Computed values

Formula & Symmetry & System & Method & Remark & ¹⁷O isotropic hyperfine coupling constant [MHz] & ¹⁷O anisotropic HFCC A_aniso (A∥ = A_iso + 2A_aniso) [MHz] & Nuclear quadrupole coupling constant of ¹⁷O [MHz] & Site spin magnetisation (Voronoi-cell integration) [electrons] \\
\hline
monoclinic ZrO2 & P21/c & Ge on Zr's site next to interstitial F, charge 0, spin 1/2, about C1 symmetry, nucleus: O with 3 Zr at 2.06 to 2.14 Å, 2.49 Å from the atom with the most spin & PBEsol on HSE06 geometries & a lower, rearranged state exists & -4.92 & -8.52 & -0.80 & 0.052 \\